DFT results

[r2SCAN+D3(BJ)] Ti3Te2 (space group I4/mmm): density of states within about 0.4 eV of the Fermi level = 0.765 states/eV per atom
[HSE06] titanium(IV) sulfide (TiS₂), Cl_S center in a sheet, 1 in 24: work function = 5.38 eV
[r2SCAN] hexagonal TbRh₃B₂ (space group P6/mmm, hexagonal), Cl_B center, 1 in 12: density of states within about 0.4 eV of the Fermi level = 0.459 states/eV per atom, spin polarisation near the Fermi level = -19.64 %, net spin moment of the cell = 36.62 μB, largest spin moment on one atom = 5.871 μB
[r2SCAN+SOC] Cs3KAg2SbAs (space group Pm): hole mass (harmonic mean over directions) = 1.779 m_e
[vdW-DF-cx] monoclinic Au₈Zn₂Sn (100) surface (space group C2/m, monoclinic), 7.1 Å film (remark: doubtful: it includes the strain energy of another functional's geometry): surface energy = 1.58 J/m²
[r2SCAN] tetragonal La₃Ni₂N₃P₂ (space group I4/mmm, tetragonal): formation energy = -1.36 eV per atom
[optB86b-vdW] triclinic In₇GaGeP₇ (space group P1, triclinic), far pair (remark: doubtful): net spin moment of the cell = 0.003 μB
[PBEsol] IrPt3Ge4 (space group Pm), neutral Pt vacancy (site 1 of 3), 32-atom cell: density of states within about 0.4 eV of the Fermi level = 0.276 states/eV per atom